ωB97X-D3(BJ) predicts that the reactant complex of the gas-phase ligand exchange TaBr5 + Al(N(CH3)2)3 → Ta(N(CH3)2)Br4 + Al(N(CH3)2)2Br (singlet) has a length of the Ta–Br bond that is cleaved in the reaction of 2.51 Å, a Mayer bond order of the reaction's scissile Ta–Br bond of 0.99, a length of the Al–N bond that is cleaved in the reaction of 1.82 Å, a Mayer bond order of the reaction's scissile Al–N bond of 0.98, a Ta-N bond distance (bond that forms during the reaction) of 4.00 Å and a MBO of the Ta–N bond that forms in the reaction of 0.05.